At the PBEsol ΔSCF on r2SCAN+rVV10 geometries level, a surface O atom (bonded to Si, and to Si of the adsorbate; 0.1 Å above the adsorbate-free surface's top heavy atom) beside the adsorbed product of the step O-SiHCl2* + O3 → O-SiCl2(OOOH)* (earlier: SiHCl3 binds at O-H and loses Cl as HCl) on α-cristobalite SiO2(101) with 4.9 single silanols per nm² (coverage 0.61 per nm²) (remark: its lab check passed, but had no case like this; the product may have lower forms) shows an O 1s core ionization energy (relative to the vacuum level of the surface with no adsorbate, calibrated using one experimental peak) of 538.29 eV and an O 1s core-level shift with respect to the substrate line of 0.35 eV.
At the r2SCAN+rVV10 level, a surface O atom (bonded to 2 Hf, and to Ta of the adsorbate; 0.2 Å above the adsorbate-free surface's top heavy atom; one of 2 alike) beside reacted TaCl5 (split into Cl4Ta (on Hf and O) and Cl (on Hf)) on HfO₂(001) (monoclinic, clean surface) (coverage 0.95 × 10¹⁴ cm⁻²) (remark: the surface is metastable, as it has a lower form; other products may be lower) shows a shortest O–Hf bond length of 2.13 angstrom, a length of the longest oxygen–hafnium bond of 2.15 angstrom and an O–Ta bond length to the adsorbate of 2.03 angstrom.